Computed values

We ran r2SCAN+rVV10 on the etch step (*Ge)(*GeH)2Ge(OCH3) + HF(g) → (*Ge)(*GeH)GeF(OCH3) + *GeH2 (HF breaking the Ge-Ge chain bond) on Ge(110), with one H on each top Ge atom (1.36 nm² cell) and found that its change in surface-normal dipole per cell at the TS vs. the pre-reaction surface (outward positive) is -0.19 e Å, its Hirshfeld charge on the reacting F atom at the transition state is -0.21 e, its Hirshfeld charge on the reacting H atom at the transition state is 0.01 e and its outward supercell dipole with surface-bound products minus that of the starting surface is -0.12 e Å.